amorphous Ta2O5 with 4.7 OH per 100 Å² of surface, MoO2Cl2 adsorbed on a full inhibitor layer of (dimethylamino)trimethylsilane (bound by SiMe3(NMe2) + H* → SiC3H9* + C2H7N; 3.9 per nm²), less one molecule per cell,, lateral cell area 1.27 nm², under 10 Pa of gas by transition-state theory on HSE06-D3(BJ)//r2SCAN+rVV10 (remark: not checked against measurements; one patch of a glass that a learned potential made; the slab has a lower form; with estimated vibrations) -> base-10 logarithm of the equilibrium fractional coverage of the intact adsorbate at 400 °C, without reactions -6.7
gas-phase NH3 activation by RhCl(PF3) through oxidative addition to yield RhH(NH2)Cl(PF3) by transition-state theory with Eckart tunneling on PW6B95-D3(BJ)//ωB97X-D3(BJ) (remark: the same calculation in ωB97M-V missed its lab check on rates; needs a change of spin, so may be far slower; may be far slower at low pressure) -> log10 of the HPL rate coefficient (cm³ molecule⁻¹ s⁻¹) on the singlet PES at 100 °C -15.9, log10 of the HPL rate coefficient (cm³ molecule⁻¹ s⁻¹) on the singlet PES at 200 °C -15.5, log10 of the HPL rate coefficient (cm³ molecule⁻¹ s⁻¹) on the singlet PES at 300 °C -15.1, log10 of the HPL rate coefficient (cm³ molecule⁻¹ s⁻¹) on the singlet PES at 400 °C -14.8
aqueous conversion of [Cu(H3SiO4)2(H2O)4] (octahedral, doublet, ligand bound by 2 O, protonated at O ×6) to [Cu(H3SiO4)2(H2O)2] (square planar, doublet, ligand bound by 2 O, protonated at O ×6), balanced by liquid water; ligand, in any protonation state: silicate by ωB97M-V/SMD//B3LYP-D4 with no outer waters (remark: not checked against measurements) -> standard ΔG at 25 °C -11.8 kJ/mol
amorphous phase of InGaZnO4 (3 K/ps quench), In atom (bonded to 5 O; 3.86 Å from the defect) at an O vacancy (charge +2; the missing O was bonded to 1 In, 1 Ga and 2 Zn; nearest metals Zn at 1.8 Å, Zn at 1.8 Å, Ga at 2.7 Å, In at 3.0 Å and Zn at 3.0 Å) by DFT (r2SCAN) (remark: not checked against measurements; a learned potential made the glass; includes a lasting rearrangement of the glass; without the cell's charged background, about 0.2 eV higher per unit of positive charge; with the core hole its sign may differ) -> In 1s binding energy shift without final-state effects, relative to the In average in the defect-free film 0.33 eV, initial-state contribution to the In 1s binding energy shift, referenced to the same atom with no defect present 0.40 eV
Si(100) (2×1) reconstructed surface with every dimer atom capped by one Cl, full inhibitor layer of butanethiol (bound by BuSH + Cl* → C4H9S* + HCl), 1.18 nm² supercell, coverage of 6.8 molecules/nm² by r2SCAN+rVV10 (remark: this method missed its lab check on layers' densities and losses; the full layer is unfavourable at 200 °C and 100 Pa; this layer may not form) -> mean per-molecule reaction energy (ΔE) 0.16 eV, energy change on re-adsorption of the most loosely bound inhibitor molecule 0.07 eV
gaseous Sn(SMe)3, name: tris(methanethiolato)tin by ωB97M-V//ωB97X-D3(BJ) (remark: not checked against measurements) -> adiabatic ionisation energy 6.56 eV
a free-standing (101) film of 8 cation layers cut from polar orthorhombic (Pca21) ZrO2, polar axis c, with 1 H2O taken up on each face per 37 Å² cell by r2SCAN+rVV10 (remark: not checked against measurements; it may have no barrier to the lower form; only metastable) -> average net cation charge from Bader analysis in cation layer 1, counted from the face with positive bound charge 2.63 e, average net cation charge from Bader analysis in cation layer 2, counted from the face with positive bound charge 2.67 e, average net cation charge from Bader analysis in cation layer 3, counted from the face with positive bound charge 2.68 e, average net cation charge from Bader analysis in cation layer 4, counted from the face with positive bound charge 2.68 e, average net cation charge from Bader analysis in cation layer 5, counted from the face with positive bound charge 2.68 e, average net cation charge from Bader analysis in cation layer 6, counted from the face with positive bound charge 2.68 e
beta-Si3N4 (P63/m), Ta on Si's site, net spin 0 μB at charge +1 and 1 μB at charge 0 by hybrid DFT (HSE06) (remark: such barriers missed their lab check, and real ones can be far lower) -> classical electron capture barrier at charge +1 from the configuration coordinate diagram 2.00 eV, Marcus barrier for electron capture in charge state +1 1.28 eV, classical barrier to hole trapping by the defect in charge state 0, from configuration-coordinate curves 1.89 eV, non-radiative hole-capture barrier by Marcus theory, starting from charge state 0 1.84 eV
amorphous In-Zn-O with In:Zn = 1:5, O atom (bonded to 1 In and 3 Zn; 3.50 Å from the defect) at an O vacancy holding two H (charge 0; as two H on metals; the missing O was bonded to 3 In; nearest metals In at 2.0 Å, In at 2.3 Å, In at 2.8 Å, Zn at 3.5 Å and Zn at 3.6 Å) by LAK on r2SCAN geometries (remark: such values missed their lab check; a learned potential made the glass) -> ¹⁷O QCC (C_Q) 2.60 MHz
SiHCl3 on Si-terminated Mo3Si(110) by RPBE//rev-vdW-DF2 (remark: the same calculation in rev-vdW-DF2 missed its lab check) -> adsorption energy (negative values indicate binding) 0.21 eV, ΔE_form with HCl, SiH4 and H2 gases as the energy reference -1.93 eV
O vacancy near the amorphous Al2O3/amorphous InGaZnO4 interface, within a-Al2O3, 3.1 Å beyond interface 2, first shell of 3 Al by TASK (remark: one site in one model; not converged with the cell's size; a lower structure may be missing; the same calculation in HSE06 missed its lab check) -> disproportionation energy U_eff for 2 D^q → D^(q+1) + D^(q−1), q = +1 -0.45 eV
silanol-terminated SiO2 (α-cristobalite, (101) face) with 4.9 single ≡Si–OH sites per nm², O atom (in C2H6AlO; bonded to H and Al; accepting an H bond from O) of the adsorbed product of the step O-AlEt2* + H2O → O-AlEt(OH)* + C2H6 (earlier: AlEt3 monomer binds at O-H and loses Et as C2H6), adsorbed at a surface density of 0.61 × 10¹⁴ per cm² by PBEsol ΔSCF on r2SCAN+rVV10 geometries (remark: its lab check passed, but had no case like this; the product may have lower forms) -> O 1s core-level binding energy (CLBE, from the surface's pre-adsorption vacuum level, aligned to one measured peak) 537.69 eV, ΔEB(O 1s) relative to the substrate line -0.25 eV
a 5-atom Mo cluster on monolayer WS2, lowest form found, unreacted with the surface by DFT-PBEsol (remark: the same calculation in r2SCAN+rVV10 missed its lab check; rests on an intact structure that is metastable against reacting with the surface) -> average adatom–adatom binding energy per atom of the cluster, isolated-adatom reference (positive = attractive) 2.75 eV, ΔE for detaching one adatom to infinite separation on the surface 3.85 eV, excess energy per atom relative to the bulk metal 2.86 eV, average binding energy per atom of the supported cluster, free-atom reference (positive = bound) 4.26 eV, ΔE of fission into supported clusters of size 3 and 2 4.89 eV
adsorbed ClF3 on the clean (001) surface of C54-TiSi2, coverage 0.64 per nm², reacted: split into Cl (on Ti) and 3 × F (on Ti), 3 Cl-F bonds opened by optB88-vdW (remark: not checked against measurements; the thin slab distorts; the surface is metastable, as it has a lower form) -> reactive chemisorption energy, gas-phase reference (negative = exothermic) -14.53 eV
Ti at the Σ13 (31-40)[0001] STGB in hcp Ru, one solute per 0.83 nm² of boundary area by DFT (r2SCAN) (remark: not checked against measurements; the host has moments that may be an artifact) -> free-surface segregation energy, ΔE_seg^FS, relative to substitutional solute in bulk Ru, with the solute where cleavage leaves it (negative = segregation favored) -0.65 eV
amorphous In-Zn-O with In:Zn = 1:1, Zn atom (bonded to 4 O at 1.91 to 2.07 Å) (the higher in coupling of 2 such), quenched sample no. 4, free of defects by r2SCAN with semicore states (remark: such values missed their lab check; a learned potential made the glass) -> C_Q (e²qQ/h) of ⁶⁷Zn 21.3 MHz